Simulation summary

| crystal | space group | theory | remark | result |
|---|---|---|---|---|
| Al3Ba2Pd2 | C2/m, monoclinic | r2SCAN | - | absolute value of eQV_zz/h at the palladium nucleus 139 MHz; Pd NQR frequency ν_NQR (highest line) 39.6 MHz |
| Ce2(C3H2O6)3·6H2O | R32 | r²SCAN+rVV10 | - | bulk modulus divided by modulus of rigidity 2.79; P-wave velocity VP 4.98 km s⁻¹; transverse acoustic velocity 2.45 km s⁻¹; Debye sound velocity vD 2.75 km s⁻¹; ΘD 372 K; minimal lattice thermal conductivity (k_min) 1.1 W m⁻¹ K⁻¹ |
| Zr2TaRu | Imm2 | r2SCAN | - | N(EF) 0.80 per eV per atom |
| Ca3Si2Sr | Pmc21, orthorhombic | r2SCAN | - | band gap pressure coefficient -38.3 meV/GPa; calculated band gap volume deformation potential 1.45 eV; calculated rate of change of the minimum vertical gap with the natural logarithm of volume 1.45 eV; inverse volume compressibility 38.0 GPa |
| Li8O6Po | R-3, rhombohedral | r2SCAN | - | in-plane electron effective mass m*ab 1.1 m₀; electron effective mass along the c axis 0.89 m₀ |
| Cs3F6Pd | P4/mnc, tetragonal | r²SCAN shifted to the HSE06 gap | - | long-wavelength limit of the optical refractive index n∞ 1.58; electronic dielectric constant 2.51; optical constant n at 589 nm 1.61; birefringence Δn at long wavelengths 0.000; optical anisotropy Δn (589 nm) 0.010; Abbe number Vd 32 |
| Am2Cl6Rb | P-31m, trigonal | r²SCAN+rVV10 | - | unsigned on-site spin magnetic moment (Am, w/ SOC) 5.98 μ_B; net spin moment μS from a spin-orbit calculation 12.71 μB per formula unit |
| BeS2Zn | I-42d, tetragonal | r2SCAN | - | in-plane electron effective mass m*ab 0.33 m₀; electron effective mass along the c axis 0.80 m₀ |
| orthorhombic S2Si | - | r²SCAN+rVV10 | - | stiffness coefficient c44 5.8 GPa; stiffness coefficient c55 1.0 GPa; stiffness coefficient c66 10.8 GPa |
| AcBr6Na2Rb | R3, rhombohedral | r²SCAN+rVV10 shifted to the HSE06 gap | - | long-wavelength limit of the optical refractive index n∞ 1.72; electronic dielectric constant 2.95; optical constant n at 589 nm 1.75; birefringence Δn at long wavelengths 0.008; optical anisotropy Δn (589 nm) 0.008; Abbe number Vd 34 |
| As2Ba6I3Sb | C2/m, monoclinic | r²SCAN+rVV10 | - | shortest Ba–As bond length 3.26 Å; shortest Ba–Sb bond length 3.39 Å; shortest Ba–I bond length 3.62 Å |
| CrSe3U | Pnma, orthorhombic | r2SCAN | - | calculated energy band gap 0.00 eV |
| Zn2GeSiAs4 | I-4 | HSE06 | - | calculated energy band gap 1.41 eV |
| SrCu6P2 | P4/mmm | r2SCAN | - | width of the energy range where the principal components of Re ε differ in sign 0.00 eV; average interband contribution to Im(ε) in the 800–2500 nm range 15 |
| Au3O12Sc4Sr | Im-3, cubic | r2SCAN | - | magnetization 0.048 T; electron spin polarisation at εF -79 % |
| Au2Ba2Sr3 | C2/m, monoclinic | r2SCAN | - | N(EF) 0.71 per eV per atom |
| Y3Ru | Cmcm | r2SCAN | - | V/N 26.9 Å3/atom |
| In3Sn2Bi2 | Immm | r²SCAN+rVV10 | elastically unstable | stiffness coefficient c44 -1.1 GPa; stiffness coefficient c55 -8.4 GPa; stiffness coefficient c66 8.7 GPa |
| Al9LaNi2 | I41/amd, tetragonal | r2SCAN | - | average volume of lanthanum atoms by Bader partitioning 22.4 Å^3; average volume of nickel atoms by Bader partitioning 23.4 Å^3; average volume of aluminum atoms by Bader partitioning 13.8 Å^3 |
| Sc4AlN2S | P-6m2 | r2SCAN | - | V/N 15.3 Å3/atom |
| BaCe3K2O8 | R3m, rhombohedral | r2SCAN | - | E_f -3.07 eV per atom |
| C2CsO6Sr | C2/c, monoclinic | r2SCAN | - | ⟨q_Bader⟩(Cs) 0.91 e; ⟨q_Bader⟩(Sr) 1.72 e; ⟨q_Bader⟩(C) 2.39 e; ⟨q_Bader⟩(O) -1.23 e |
| IrPdSc2 | Fm-3m, cubic | r2SCAN | - | Drude plasma frequency 5.82 eV; RMS Fermi velocity 6.79 ×10⁵ m/s; bulk resistivity × electron mean free path 10.1 ×10⁻¹⁶ Ω m² |
| CoO6PoRa | C2, monoclinic | r²SCAN+U shifted to the HSE06 gap | - | long-wavelength limit of the optical refractive index n∞ 2.17; electronic dielectric constant 4.71; optical constant n at 589 nm 2.30; birefringence Δn at long wavelengths 0.158; optical anisotropy Δn (589 nm) 0.200; Abbe number Vd 11 |
| Ge3Ni12Zn | P4/mmm, tetragonal | r2SCAN | - | N(EF) 0.57 per eV per atom |
| Co2SnTi2 | Cmmm, orthorhombic | r2SCAN | - | partial DOS of Ti 3d states at EF per eV and Ti atom 0.69; partial DOS of Co 3d states at EF per eV and Co atom 0.41; partial DOS of Sn 5s states at EF per eV and Sn atom 0.054; partial DOS of Sn 5p states at EF per eV and Sn atom 0.32 |
| Sr3La2N4 | C2/m | r2SCAN | - | absorptive part of the interband relative permittivity at 3 eV 4.9; absorptive part of the interband relative permittivity at 5 eV 5.1 |
| Ca2PbSe3 | Immm | r²SCAN+rVV10 | - | E above hull 17 meV/atom; cohesive energy Ec 4.37 eV per atom; theoretical density 5.37 g cm⁻³; formation enthalpy with spin-orbit coupling -1.724 eV per atom |
| La3Si4Zn2 | C2/m, monoclinic | r2SCAN | - | stiffness coefficient c46 -2.9 GPa |
| Fr2I6SbTl | Fm-3m, cubic | r²SCAN+rVV10 | - | shortest Sb–I bond length 3.00 Å; shortest Tl–I bond length 3.23 Å; shortest Fr–I bond length 4.40 Å |
| La2OSe2 | Pnma, orthorhombic | r²SCAN+rVV10 | - | average volume of lanthanum atoms by Bader partitioning 20.9 Å^3; average volume of oxygen atoms by Bader partitioning 13.5 Å^3; average volume of selenium atoms by Bader partitioning 35.2 Å^3 |
| B6Nb3Ni20 | Fm-3m, cubic | r2SCAN | - | absorptive part of the interband relative permittivity at 0.5 eV 66; absorptive part of the interband relative permittivity at 0.75 eV 51; absorptive part of the interband relative permittivity at 1 eV 38; absorptive part of the interband relative permittivity at 1.25 eV 37; absorptive part of the interband relative permittivity at 1.5 eV 36; absorptive part of the interband relative permittivity at 2 eV 31 |